First-principles data

Q: What does DFT (LDA) give for AgCu2SnSe4 (space group I-42m)?
A: The DOS within ~0.2 eV of EF is 0.572 states/eV per atom.

Q: What does hybrid DFT (HSE06) give for CdScSbS (space group R3m)?
A: The theoretical electronic band gap is 1.08 eV.